Calculated properties

compound & symmetry & theory & remark & theoretical DD-RSH-CAM direct–fundamental gap difference E$_{g}$,dir − E$_{g}$ [eV] \\
\hline
Cu2Ga2TeSe3 & C2 & DD-RSH-CAM with spin-orbit coupling & - & 0.00 \\
cubic SrF$_{2}$ & - & DD-RSH-CAM with spin-orbit coupling & - & 0.03 \\
tetragonal Rb$_{6}$Mg$_{5}$Br$_{2}$Cl$_{14}$ & I4mm, tetragonal & DD-RSH-CAM with spin-orbit coupling & - & 0.60 \\
B10O9N4 & P-62m & DD-RSH-CAM & - & 0.00 \\
trigonal W$_{3}$TeS$_{5}$ & P321, trigonal & DD-RSH-CAM with spin-orbit coupling & - & 0.00 \\
orthorhombic CsKAgSeCl & Cmc2$_{1}$, orthorhombic & DD-RSH-CAM with spin-orbit coupling & - & 0.00 \\
rhombohedral NaGaO$_{2}$ & R-3m, rhombohedral & DD-RSH-CAM with spin-orbit coupling & - & 0.24 \\
spinel CdIn$_{2}$Se$_{4}$ & Fd-3m, cubic & DD-RSH-CAM with spin-orbit coupling & - & 0.07 \\
triclinic Si$_{20}$S$_{39}$ & P1, triclinic & DD-RSH-CAM & - & 0.12 \\
cubic Ca$_{3}$BiI$_{3}$ & Pm-3m, cubic & DD-RSH-CAM with spin-orbit coupling & - & 0.00 \\
monoclinic BiIn$_{2}$O$_{3}$F$_{3}$ & P2$_{1}$/c, monoclinic & DD-RSH-CAM with spin-orbit coupling & - & 0.00 \\
Zn4Ti3Ge3O16 & P-1 & DD-RSH-CAM with spin-orbit coupling & - & 0.18 \\
monoclinic HgGeSiO$_{5}$ & C2/c, monoclinic & DD-RSH-CAM with spin-orbit coupling & - & 0.20 \\
reidite (ZrSiO$_{4}$) & I4$_{1}$/a, tetragonal & DD-RSH-CAM with spin-orbit coupling & - & 0.11 \\
SrSeO4 & P21/c & DD-RSH-CAM with spin-orbit coupling & - & 0.03 \\
ZnGa2GeAsP3 & Cmc21 & DD-RSH-CAM with spin-orbit coupling & - & 0.00 \\
Li3BN2 & P21/c & DD-RSH-CAM & - & 0.19 \\
rhombohedral TlSnF$_{3}$ & R3c, rhombohedral & DD-RSH-CAM with spin-orbit coupling & - & 0.10 \\
orthorhombic Dy$_{2}$NCl$_{3}$ & Pbcn, orthorhombic & DD-RSH-CAM & 4f levels left out & 0.05 \\
chalcopyrite In$_{0.5}$Ga$_{0.5}$P & - & DD-RSH-CAM with spin-orbit coupling & - & 0.00 \\
orthorhombic Sb$_{2}$O$_{3}$ & Pccn, orthorhombic & DD-RSH-CAM with spin-orbit coupling & - & 0.00 \\
rhombohedral GaAl$_{3}$Te$_{5}$ & R32, rhombohedral & DD-RSH-CAM with spin-orbit coupling & - & 0.05 \\
triclinic Al$_{2}$Ge$_{5}$O$_{13}$ & P-1, triclinic & DD-RSH-CAM with spin-orbit coupling & - & 0.06 \\
Y2Te2O7 & P2/c & DD-RSH-CAM with spin-orbit coupling & - & 0.19 \\